{"compound": "Ti5Si3C", "space_group": "P63/mcm", "system": "face: (1 0 0), rich: Ti", "method": "r²SCAN", "minimum surface energy among (100) terminations at the Ti-rich end of the chemical potential range [J/m^2]": 2.07, "work function Φ of the lowest-energy (100) surface termination at the Ti-rich limit [eV]": 4.57}